Relaxed structures from a DFT study of the ligand transfer F* + SiCl(CH3)3 → Cl* + SiF(CH3)3, which hands Cl to a top Ga atom (originally bonded to 5 F) on GaF3(01-12) at its fivefold site

They can include metastable forms and reference structures, such as a clean host or a free molecule. Learned potentials proposed many of the starting structures, and made any amorphous part.

A slab (C3ClF144Ga48H9Si), relaxed in r2SCAN+rVV10 with the first 56 atoms held:
206
Lattice="14.2072 0 0 0.9766 14.1736 0 0 0 27.5" pbc="T T F"
F 6.819 0.623 6
F 13.922 0.623 6
F 3.511 4.167 6.001
F 10.614 4.166 6
F 7.306 7.71 6
F 14.411 7.71 6
F 3.999 11.253 6
F 11.103 11.253 6
F 2.131 0.551 7.268
F 9.235 0.551 7.268
F 4.355 1.89 7.332
F 11.459 1.89 7.331
F 5.927 4.095 7.269
F 13.031 4.095 7.268
F 1.047 5.433 7.332
F 8.151 5.433 7.331
F 2.62 7.638 7.269
F 9.723 7.638 7.268
F 4.843 8.977 7.332
F 11.947 8.977 7.331
F 6.415 11.182 7.269
F 13.519 11.181 7.269
F 1.536 12.52 7.332
F 8.639 12.52 7.331
Ga 0.254 0.226 7.605
Ga 7.357 0.226 7.605
Ga 4.05 3.77 7.606
Ga 11.153 3.77 7.605
Ga 0.742 7.313 7.606
Ga 7.846 7.313 7.605
Ga 4.538 10.857 7.605
Ga 11.642 10.857 7.605
Ga 3.792 0.278 8.02
Ga 10.896 0.278 8.02
Ga 0.484 3.821 8.02
Ga 7.588 3.821 8.02
Ga 4.28 7.365 8.02
Ga 11.384 7.365 8.02
Ga 0.973 10.908 8.02
Ga 8.076 10.908 8.02
F 7.137 2.047 8.249
F 14.241 2.047 8.249
F 2.252 3.317 8.225
F 9.355 3.317 8.225
F 3.829 5.591 8.25
F 10.933 5.591 8.249
F 6.048 6.86 8.226
F 13.151 6.86 8.225
F 7.626 9.134 8.249
F 14.729 9.134 8.25
F 2.74 10.403 8.225
F 9.844 10.403 8.225
F 4.318 12.678 8.249
F 11.421 12.678 8.249
F 6.536 13.947 8.225
F 13.639 13.947 8.225
F 4.574 3.447 9.464
F 11.673 3.449 9.466
F 1.265 6.984 9.46
F 8.366 6.991 9.466
F 5.064 10.528 9.463
F 12.162 10.533 9.464
F 1.73 14.101 9.495
F 8.862 14.077 9.463
F 3.429 0.882 9.709
F 10.538 0.882 9.713
F 7.215 4.424 9.71
F 14.323 4.406 9.717
F 3.907 7.965 9.711
F 11.005 7.967 9.708
F 7.704 11.509 9.71
F 14.803 11.507 9.707
F 5.779 0.888 10.853
F 12.886 0.894 10.919
F 1.017 2.234 10.924
F 8.121 2.246 10.871
F 2.462 4.425 10.86
F 9.563 4.434 10.858
F 4.809 5.785 10.874
F 11.909 5.789 10.872
F 6.256 7.972 10.86
F 13.357 7.974 10.852
F 1.502 9.321 10.854
F 8.605 9.33 10.875
F 2.954 11.506 10.852
F 10.054 11.517 10.859
F 5.317 12.865 10.865
F 12.403 12.874 10.874
Ga 7.579 0.468 11.214
Ga 4.263 4.006 11.215
Ga 11.368 4.011 11.218
Ga 0.955 7.55 11.209
Ga 8.06 7.555 11.217
Ga 4.757 11.096 11.212
Ga 11.86 11.099 11.215
Ga 0.481 0.458 11.289
Ga 4.038 0.466 11.474
Ga 11.136 0.476 11.484
Ga 0.719 4.012 11.493
Ga 7.822 4.018 11.478
Ga 4.513 7.557 11.479
Ga 11.615 7.562 11.475
Ga 1.208 11.091 11.468
Ga 8.312 11.105 11.479
F 2.247 0.014 11.816
F 9.324 0.054 11.825
F 3.744 2.295 11.841
F 10.827 2.306 11.841
F 6.015 3.598 11.827
F 13.111 3.601 11.835
F 0.418 5.847 11.829
F 7.528 5.846 11.841
F 2.704 7.139 11.826
F 9.806 7.143 11.828
F 4.226 9.386 11.84
F 11.321 9.39 11.836
F 6.504 10.681 11.829
F 13.604 10.671 11.821
F 0.908 12.905 11.843
F 8.022 12.933 11.84
F 7.22 1.109 12.985
F 3.901 4.65 12.983
F 10.988 4.655 12.985
F 0.586 8.192 12.974
F 7.689 8.191 12.989
F 4.387 11.731 12.983
F 11.486 11.735 12.985
F 0.186 1.026 13.082
F 4.605 0.118 13.22
F 11.647 0.126 13.24
F 1.264 3.715 13.244
F 8.359 3.68 13.237
F 5.055 7.217 13.236
F 12.146 7.221 13.231
F 1.751 10.707 13.214
F 8.848 10.76 13.236
F 2.531 1.035 14.409
F 13.368 4.599 14.429
F 2.97 8.112 14.442
F 13.864 11.641 14.442
F 2.04 13.007 14.404
F 9.586 1.024 14.483
F 4.875 2.443 14.476
F 11.949 2.451 14.483
F 6.273 4.576 14.453
F 1.551 5.988 14.459
F 8.646 5.987 14.486
F 10.062 8.115 14.457
F 5.348 9.524 14.48
F 12.436 9.53 14.471
F 6.763 11.652 14.452
F 9.149 13.066 14.473
Ga 7.784 0.692 14.673
Ga 4.47 4.237 14.669
Ga 11.571 4.247 14.669
Ga 1.165 7.784 14.66
Ga 8.26 7.784 14.678
Ga 4.96 11.324 14.67
Ga 12.06 11.329 14.672
Ga 0.751 0.637 14.843
Ga 4.287 0.676 15.068
Ga 11.397 0.676 15.095
Ga 0.953 4.237 15.118
Ga 8.071 4.219 15.095
Ga 4.763 7.762 15.091
Ga 11.863 7.768 15.088
Ga 1.468 11.298 15.05
Ga 8.564 11.308 15.092
F 13.212 0.211 15.346
F 13.719 7.346 15.344
F 6.144 0.231 15.359
F 0.474 2.414 15.371
F 7.618 2.368 15.433
F 2.829 3.778 15.367
F 9.927 3.796 15.375
F 4.308 5.91 15.434
F 11.41 5.919 15.437
F 6.618 7.332 15.379
F 1.013 9.45 15.427
F 8.106 9.458 15.439
F 3.324 10.865 15.378
F 10.416 10.871 15.372
F 4.805 12.998 15.433
F 11.903 12.991 15.449
F 1.322 0.258 16.654
F 4.016 1.219 16.709
F 11.064 1.232 16.717
F 7.71 4.771 16.707
F 4.402 8.319 16.702
F 11.523 8.326 16.703
F 1.104 11.805 16.685
F 8.204 11.871 16.701
Cl 0.553 4.926 17.114
H 13.018 0.633 18.27
H 3.047 12.049 18.277
Si 1.231 0.179 18.369
H 14.312 13.069 18.402
H 4.377 13.227 18.413
H 2.797 2.064 18.541
H 1.117 2.625 18.627
C 14.635 14.053 18.737
C 3.37 12.976 18.753
C 1.805 1.835 18.931
H 3.414 12.803 19.831
H 14.476 14.12 19.817
H 1.857 1.846 20.024
